DFT results

1. Mg2BiN [R-3m]: DFT-r2SCAN atomic volume 17.6 Å3/atom
2. RbCrS₂ [R3m], (101̄0) in-plane biaxial strain of +1%: DFT-r2SCAN largest atomic spin magnetic moment 2.988 μB, strain energy Es 1.663 meV/atom, direction-averaged in-plane stress σip (positive for tension) 1.214 GPa
3. HfZrGe₂O₈ [Cm], external pressure of 15 GPa: DFT-r2SCAN calculated Eg (direct) 4.847 eV
4. Hg₄At₃Br₅ [Cm]: optB88-vdW (remark: doubtful: it includes the strain energy of another functional's geometry) ΔH_mix relative to HgAt₂ (Cmc21) and HgBr₂ (Cmc21) 5.885 meV/atom